Simulation summary

Within r²SCAN, the zinc interstitial in Si (lowest-energy configuration for each charge state) is found to have an isotropic principal value of the elastic dipole (positive if it expands the crystal) (charge 0) of 5.6 eV.